First-principles data

When cubic Li-Cu-Sn compound Li2CuSn (space group F-43m, #216) is calculated with r²SCAN, the number of 3d electrons per copper atom in filled states is 9.8, the occupied Cu 3d band center relative to the Fermi level is -3.00 eV, the number of 5s electrons per tin atom in filled states is 1.5, the occupied Sn 5s band center relative to the Fermi level is -7.58 eV, the number of 5p electrons per tin atom in filled states is 3.8 and the occupied Sn 5p band center relative to the Fermi level is -2.43 eV.
When tin-119 Mössbauer spectra of tetragonal Ga-Al-Sn compound Ga5AlSn (space group P4/mmm, #123) is calculated with r²SCAN, the Sn IS vs. CaSnO3 or SnO2 is 2.53 mm/s, the Mössbauer quadrupole splitting of tin is 0.16 mm/s, the electric field gradient Vzz at Sn is -1.98 ×10²¹ V/m² and the tin electric field gradient (EFG) asymmetry parameter is 0.00.
We ran r²SCAN on rhombohedral silver indium fluoride AgInF6 (space group R-3, #148) and found that its TN is 28 K, its magnetic transition temperature from mean-field theory (MFT) is 35 K, its paramagnetic Curie temperature θp is -28 K, its spin-wave bandwidth is 9.8 meV, its maximum magnon propagation speed is 6.0 km s⁻¹ and its velocity of the slowest spin waves is 3.6 km s⁻¹.
When tetragonal hafnium titanium gold carbide HfTi2AuC (space group P4/mmm, #123) is calculated with r²SCAN, the PDOS(EF) of hafnium 5d orbitals per eV per atom of Hf is 0.31, the PDOS(EF) of titanium 3d orbitals per eV per atom of Ti is 0.67, the PDOS(EF) of gold 5d orbitals per eV per atom of Au is 0.090 and the PDOS(EF) of carbon 2p orbitals per eV per atom of C is 0.041.